Simulation summary

| formula | symmetry | system | theory | remark | result |
|---|---|---|---|---|---|
| [Hf(OH)$_{6}$]²⁻(aq) + C$_{2}$H$_{4}$O$_{3}$(aq) ⇌ [Hf(C$_{2}$H$_{2}$O$_{3}$)(OH)$_{4}$]²⁻(aq) + 2 H$_{2}$O | - | ligand, in any protonation state: glycolate | PBE0-D3(BJ)/SMD//B3LYP-D4 with no outer waters | not checked against measurements, and ωB97M-V/SMD's mean absolute error on binding constants is 9.3 log units | decadic logarithm of K$_{eq}$ at 25 °C 15.1 |
| amorphous Ga2O3 | - | reaction Ga-O + HCl → Ga-Cl + H-O of one molecule with one Ga-O bond, at one 1.84 Å bond picked for a low transition state, with the attacked Ga bonded to 4 O, and the leaving O to 3 Ga at angles of 94° and 118° to the bond, in the product | r²SCAN+rVV10 | a learned potential made the glass; other bonds change too; the molecule splits at another bond first; the attacked bond doesn't fully break | leaving-group distance d(Ga–O_lg) at the attacked Ga 1.95 Å; internuclear distance r between the attacked gallium and the chlorine of the attacking molecule 2.37 Å; distance between the Cl of the molecule and the transferred H 2.45 Å; distance between the leaving-group oxygen and the transferring hydrogen 1.00 Å |
| symmetric Σ9 (221)[1$\bar{1}$0] tilt boundary with Co-for-Ru substitution in RuAl (CsCl prototype) | - | solute concentration per unit boundary area: 3.75 nm⁻² | DFT-PBEsol | the functionals differ on the solute's moment | moment on the Co solute atom 0.87 Bohr magnetons |
| gaseous PCl2(SH) | - | name: dichloro(sulfanyl)phosphine | binary-encounter-Bethe (BEB) theory on G0W0 levels//ωB97X-D3(BJ) | not checked against measurements | Maxwellian electron-impact ionization rate coefficient at T$_{e}$ = 2 eV 3.8e-16 m³/s; Maxwellian electron-impact ionization rate coefficient at T$_{e}$ = 3 eV 3.2e-15 m³/s; Maxwellian electron-impact ionization rate coefficient at T$_{e}$ = 5 eV 2.1e-14 m³/s; Maxwellian electron-impact ionization rate coefficient at T$_{e}$ = 10 eV 1.1e-13 m³/s |
| Ge-I | - | complex of a substitutional C dopant and a substitutional C dopant, net magnetization 0 μB (q = 0), 1 μB (q = -1) | DD-r²SCAN | the pair isn't bound at some charges; one vibration describes it poorly; such values missed their lab check | energy of the effective phonon mode at charge 0, 1D configuration coordinate for the 0/-1 transition 51 meV; energy of the effective phonon mode at charge -1, 1D configuration coordinate for the 0/-1 transition 14 meV |
| bare Rh(111) | - | Pt atom (in C8H13Pt; bonded to 7 C) of the adsorbed product of the step Pt(MeCp)Me3 → Pt(MeCp)Me2* + Me*, coverage 1.01 per nm² | r²SCAN ΔSCF on r²SCAN+rVV10 geometries | its lab check passed, but had no case like this; its calibration, in a metal, may not carry over; the product may have lower forms; a charge-transfer final state, so the main line may lie higher; about the mean of a spin-split line; less sure for a transition metal in a compound | BE(Pt 4f7/2) relative to the Fermi edge with single-line experimental calibration 71.65 eV |
| interstitial H near the interface of SiO2 on relaxed Si0.25Ge0.75(001) | - | 5.7 Å into the amorphous SiO2 from interface 2, bonded to 1 O at charge +1, bonded to 1 Si at charge -1 | hybrid DFT (HSE06) | one site in one model; one charge is only metastable; its depth differs with its charge; this method missed its lab check; includes rebonding | ΔQ between the relaxed geometries of charge states 0 and -1 6.2 amu^½ Å |
| monolayer GaSe-type InS on a polar monolayer of α-In2Se3-type Ga2Se3 | - | 1×1 on 1×1 cells, the polar layer strained to fit, the polar layer's dipole away from GaSe-type InS, which lies on its sixfold side | r²SCAN+rVV10 | not checked against measurements | VBM relative to the vacuum level above (at 0.25 of the way from Γ to K) -6.437 eV; VBM weight on layer 1 from the bottom 38 %; VBM weight on layer 2 from the bottom 62 %; E$_{C}$(Γ) − E$_{vac}$,top -5.174 eV; projected weight of the lowest-energy conduction band state on layer 1 from the bottom 93 %; projected weight of the lowest-energy conduction band state on layer 2 from the bottom 7 % |
| calcium interstitial in amorphous ZrO$_{2}$ | - | defect charge +2, energetically preferred site of each cell, arithmetic mean over cells | DFT (r2SCAN) | this method missed its lab check; a learned potential made the glass | distance between Ca and the closest atom 2.20 Å |
| Ti on Al's site in a stack of amorphous Al2O3 between Mo(110) electrodes with 6.2 more O per nm² | - | 9.4 Å from the electrode's outer plane at interface 2, in the amorphous Al2O3, at a site bonded to 4 O, 8.9×10¹³ per cm² | LAK | one site in one model; not checked against measurements | formation energy at the electrode's Fermi level (against hcp Ti and fcc Al) 1.12 eV |
| cubic BN | F$\bar{4}$3m, no. 216 | primary N recoil, E$_{recoil}$ = 32.6 eV, single run, T = 0 K, N = 184 atoms, CN = 4 (B), PKA direction [-0.08 -1 -0.75], 33° off the PKA→B bond vector, impact parameter b = 0.4 Å to N 2.5 Å ahead | DFT (r2SCAN) | not checked against measurements | stored defect energy after relaxation 14.61 eV |
| alpha-cristobalite SiO$_{2}$ (101) surface carrying 4.9 × 10¹⁴ single silanols/cm² | - | band of the antisymmetric C-H stretch of CH3 bonded to N (the higher in wavenumber of 2 such; 5 modes per cell) at the reacting site after the step Hf-O-H* + Hf(NMe2)4 → Hf-O-Hf(NMe2)3* + HNMe2 (earlier: HfCl4 binds at O-H and loses Cl as HCl, then H2O replaces the grafted group's Cl with OH, releasing HCl (three times)), simulation cell of 1.6 nm² | r²SCAN+rVV10 | the product may have lower forms | average interatomic distance in the bonds that stretch 1.094 Å; Cartesian interatomic force constant along the bond 29.4 eV/Å² |
| interstitial O near the interface of SiO$_{2}$ on the polar faces of Al$_{0.25}$Ga$_{0.75}$N | - | 2.4 Å into the Al0.25Ga0.75N from interface 2, the N face, (000-1), of Al0.25Ga0.75N against SiO2, bonded to 2 Al + 2 Ga at charge +2, bonded to 2 Al + 1 Ga at charge -2 | HISS | one site in one model; includes a wider rearrangement of the stack; the defect moves or rebonds away from this site; its depth differs with its charge; the same calculation in HSE06 missed its lab check | defect effective U parameter centered on charge state +1 -0.21 eV; defect effective U parameter centered on charge state 0 1.46 eV |
| cubic ZnSe | - | substitutional N impurity at the Se site, charge -1, Td symmetry, local vibrational mode: the only one, 3-fold degenerate | RPBE at r²SCAN's lattice | - | vibrational wavenumber in the harmonic approximation using a cell with 64 sites and a single k point 531 cm^-1 |
| Pb2ZrTiO6 | R3m | Rh on Zr's site | r²SCAN with HSE06 band edges | less sure for a partly filled d or f shell; a charge may not be stable; the host's gap is unsure | (+1/0) thermodynamic transition level above the valence band edge 0.97 eV; donor ionization energy (+1/0) 2.91 eV; acceptor ionization energy (0/-1) 1.19 eV; (0/-1) thermodynamic transition level below the conduction band edge 2.69 eV |
| the aqueous cleavage of the Si-N bond of SiF3-NHSi(CH3)3 (a cluster model of SiCN) by HF | - | 3 further explicit waters, etchant at 1 mol/L, associative path | ωB97M-V/SMD//B3LYP-D4 | this method missed its lab check; ωB97M-V's Si-N barriers are far below those from measured etch rates | contribution of the gas-phase electronic energy to Δ‡G at T = 25 °C 104.2 kJ/mol; implicit solvation contribution to the free energy barrier at 25 °C -28.5 kJ/mol; zero-point energy contribution to the Gibbs free energy of activation at 25 °C -8.3 kJ/mol; thermal enthalpy contribution to ΔG‡ at 25 °C -0.7 kJ/mol; entropic barrier −TΔS‡ at 25 °C 0.1 kJ/mol |
| the aqueous cleavage of the Si-Si bond of Si(SiH3)F2-SiH3 (a cluster model of silicon) by OH⁻ | - | 2 further explicit waters, etchant at 1 mol/L, associative path | DLPNO-CCSD(T)/CBS//B3LYP-D4 plus ωB97M-V/SMD solvation | this method missed its lab check; the change with temperature is unreliable | log10 of the reaction rate per bond in 1/s from the Eyring equation at 80 °C with 1 M etchant 6.1 |
| AlN(0001) surface with three F atoms per four surface Al atoms | - | surface Al atom (bonded to 3 N; 2.1 Å below the adsorbate-free surface's top heavy atom) beside intact adsorbed pyridine, surface concentration Γ = 1.00 nm⁻² | r²SCAN ΔSCF on r²SCAN+rVV10 geometries | its lab check passed, but had no case like this; the slab has an unscreened polarization field; the slab's own field lowers the top's lines by roughly 0.55 eV against the substrate's; its calibration, in a metal, may not carry over; a bond of the surface opens | Al 2p3/2 core-level binding energy (CLBE, from the surface's pre-adsorption vacuum level, aligned to one measured peak) 80.56 eV |
| Ga-Zn-O in the amorphous phase (Ga:Zn at. ratio 1:1) | - | Zn atom (bonded to 4 O; 3.63 Å from the defect) at an O vacancy holding two H (charge 0; as two H on metals; the missing O was bonded to 2 Ga and 1 Zn; nearest metals Ga at 1.7 Å, Ga at 2.9 Å, Ga at 3.1 Å, Zn at 3.6 Å and Ga at 3.7 Å) | DFT (r2SCAN) | such values missed their lab check; a learned potential made the glass; includes a lasting rearrangement of the glass | ⁶⁷Zn NQCC (C_Q) 23.3 MHz; asymmetry parameter η of the electric field gradient tensor 0.50 |
| the reaction Ti(N(CH3)2)4* → Ti(CH3NCH2)(N(CH3)2)3* + H* on Si-terminated C54-TiSi2(111) precovered with 8.8 Si per nm² | - | 1.82 nm² cell | RPBE//rev-vdW-DF2 | the search may have missed a lower arrangement of the layer; the reactant is unbound in this method, so this means little | forward activation barrier from the adsorbed reactant 1.22 eV |
| PH$_{3}$ adsorbed on the clean IrO$_{2}$(110) surface | - | molecularly adsorbed at 0.83 per nm² | vdW-DF2 | the thin slab distorts; at best metastable, as a reacted form is lower in r2SCAN+rVV10 | shortest P_ads–Ir_surf bond distance 2.32 Å |
| HfZrO$_{4}$ | Pc, no. 7 | substitutional Sc impurity at the Hf site, polar orthorhombic phase, Hf and Zr in alternate (001) planes, charge 0, spin 1/2, about C1 symmetry, nucleus: O with 1 Hf at 2.02 Å, 1 Zr at 2.12 Å and 1 Sc at 2.16 Å, 2.69 Å from the atom with the most spin | PBEsol on HSE06 geometries | a lower, rearranged state exists; the sign means little, as η is near 1 | ¹⁷O C$_{Q}$ -0.21 MHz |
| amorphous In-Ga-Zn-O (In:Ga:Zn = 3:1:1) | - | Zn atom (bonded to 4 O; 2.51 Å from the defect) at interstitial H (charge -1; as a hydroxyl; nearest metals Zn at 2.3 Å, In at 2.5 Å, Zn at 2.5 Å, In at 2.7 Å and In at 3.0 Å) | DFT (r2SCAN) | not checked against measurements; a learned potential made the glass; metals trap two of the electrons, and in HSE06 such forms are almost never as stable as charge +1; without the cell's charged background, about 0.2 eV higher per unit of positive charge; with the core hole its sign may differ | initial-state contribution to the Zn 1s binding energy shift from the average over Zn atoms in the defect-free film -0.01 eV; Zn 1s binding energy shift in the initial-state approximation, relative to the same atom without the defect 0.00 eV |
| the reaction Cu(hfac)(cod)* → Cu(hfac)* + cod* on Al-terminated θ-CuAl2(001) precovered with 3.8 C2H5 per nm² | - | 1.83 nm² cell, cod: 1,5-cyclooctadiene, hfac: hexafluoroacetylacetonate | harmonic transition-state theory on optB88-vdW//rev-vdW-DF2 | the same calculation in rev-vdW-DF2 missed its lab check on clean surfaces' barriers; the surface itself rearranges; the layer rearranges into a higher form than its reference, and a lower one may exist; may be too fast, as any rise to the separated fragments isn't counted; further bonds break past the saddle | log10 of the reactive uptake coefficient at 300 °C, excluding site blocking by the layer 0.0 |